DFT results

Compound, Space group, Case, Theory, Remark, Result
4H-SiC, P63mc, "Al on Si's site next to Si on C's site, in its lowest form at each charge", DD-r2SCAN, not checked against measurements, "V_rel (q = 0) 17.0 Å3; slope of the defect formation energy versus biaxial strain in the (001) plane (tensile positive) for charge state 0 -588 meV/%; formation energy change per unit tensile strain under [100] uniaxial stress, defect charge 0 -234 meV/%"
c-Si, -, "(Te_Si–Hᵢ) defect complex, most favourable atomic arrangement for each defect charge", r2SCAN, -, "ΔV_rel (q = +1, EF = EV) 16.5 Å3; relaxation volume of the defect with charge +1, electron chemical potential at the CBM 13.6 Å3; slope of defect formation energy vs. (001) biaxial tensile strain, charge state +1, Fermi level at VBM -126 meV/%; minimum ∂E_form/∂ε over orientations, uniaxial tension along [110] with lateral relaxation, charge state +1, Fermi level at Ev -71 meV/%; maximum strain derivative of the defect formation energy over orientations, uniaxial tension along [110], charge state +1, Fermi level at the VBM -47 meV/%"
wurtzite GaN, -, "(B_Ga–Be_Ga) defect complex, most favourable atomic arrangement for each defect charge", DD-r2SCAN, not checked against measurements, "V_rel (q = 0) -15.5 Å3; slope of the defect formation energy versus biaxial strain in the (001) plane (tensile positive) for charge state 0 382 meV/%; rate of change of the formation energy with uniaxial-stress tensile strain along [100], q = 0, lowest value over orientations 126 meV/%; strain derivative of the defect formation energy for uniaxial stress along [100] (tensile strain positive), charge state 0, maximum over defect orientations 133 meV/%"
zinc blende GaP, -, "Sb_Ga center, most favourable atomic arrangement for each defect charge", HSE06, not checked against measurements, "V_rel (q = 0) 18.0 Å3; slope of the defect formation energy versus biaxial strain in the (001) plane (tensile positive) for charge state 0 -113 meV/%; formation energy change per unit tensile strain under [110] uniaxial stress, defect charge 0 -55 meV/%"
sapphire (Al₂O₃), -, "(Zn_Al–Hᵢ) defect complex, most favourable atomic arrangement for each defect charge", HSEsol, not checked against measurements, "ΔV_rel (q = +1, EF = EV) 8.2 Å3; relaxation volume of the defect with charge +1, electron chemical potential at the CBM 16.1 Å3"
wurtzite AlN, P63mc, "Mg on Al's site next to Mg on Al's site, in its lowest form at each charge", r2SCAN, not checked against measurements, "ΔV_rel (q = +1, EF = EV) 10.1 Å3; relaxation volume of the defect with charge +1, electron chemical potential at the CBM 16.9 Å3; slope of defect formation energy vs. (001) biaxial tensile strain, charge state +1, Fermi level at VBM -226 meV/%; minimum ∂E_form/∂ε over orientations, uniaxial tension along [100] with lateral relaxation, charge state +1, Fermi level at Ev -87 meV/%; maximum strain derivative of the defect formation energy over orientations, uniaxial tension along [100], charge state +1, Fermi level at the VBM -67 meV/%"
ferroelectric orthorhombic HfO₂, -, "(Sc_Hf–Sr_Hf) defect complex, most favourable atomic arrangement for each defect charge", DD-r2SCAN, the pair may not be bound; not checked against measurements, "ΔV_rel (q = -3, EF = EV) 16.7 Å3; relaxation volume of the defect with charge -3, electron chemical potential at the CBM 11.3 Å3; slope of defect formation energy vs. (001) biaxial tensile strain, charge state -3, Fermi level at VBM -312 meV/%; ∂E_form/∂ε for [100] uniaxial loading with free lateral relaxation, tensile strain positive, charge -3, Fermi energy at the VBM -28 meV/%"
rutile SnO₂, -, "Auᵢ center, in the lowest-energy configuration along its migration path", r2SCAN, not checked against measurements, "ΔV_rel (q = +3, EF = EV) 17.1 Å3; relaxation volume of the defect with charge +3, electron chemical potential at the CBM 42.8 Å3"
beta-Ga₂O₃, C2/m, "(Cl_O–Zn_Ga) defect complex, most favourable atomic arrangement for each defect charge", HSE06, not checked against measurements, "V_rel (q = 0) 11.0 Å3; slope of the defect formation energy versus biaxial strain in the (001) plane (tensile positive) for charge state 0 -150 meV/%; formation energy change per unit tensile strain under [100] uniaxial stress, defect charge 0 -17 meV/%"
wurtzite ZnO, P63mc, "Ag on Zn's site next to Ga on Zn's site, in its lowest form at each charge", DD-r2SCAN, not checked against measurements, "V_rel (q = 0) 6.9 Å3; slope of the defect formation energy versus biaxial strain in the (001) plane (tensile positive) for charge state 0 -73 meV/%; rate of change of the formation energy with uniaxial-stress tensile strain along [100], q = 0, lowest value over orientations -27 meV/%; strain derivative of the defect formation energy for uniaxial stress along [100] (tensile strain positive), charge state 0, maximum over defect orientations -16 meV/%"
zinc blende AlAs, -, "(Si_Al–Va_Al) defect complex, most favourable atomic arrangement for each defect charge", HSE06, not checked against measurements, "ΔV_rel (q = -1, EF = EV) -15.0 Å3; relaxation volume of the defect with charge -1, electron chemical potential at the CBM -11.5 Å3; minimum dE_f/dε over defect orientations for biaxial tensile strain in the (001) plane, q = -1, EF at the VBM 63 meV/%; (dE_f/dε_∥)_max over orientations, (001) biaxial strain, tension positive, q = -1, EF = E_VBM 85 meV/%; minimum ∂E_form/∂ε over orientations, uniaxial tension along [110] with lateral relaxation, charge state -1, Fermi level at Ev 8 meV/%; maximum strain derivative of the defect formation energy over orientations, uniaxial tension along [110], charge state -1, Fermi level at the VBM 62 meV/%"
C-type Y₂O₃, -, "(Ga_Y–Va_Y) defect complex, in the lowest-energy configuration along its migration path", PBEsol, a rival form or path lies close; not checked against measurements, "ΔV_rel (q = -3, EF = EV) 6.8 Å3; relaxation volume of the defect with charge -3, electron chemical potential at the CBM -5.4 Å3"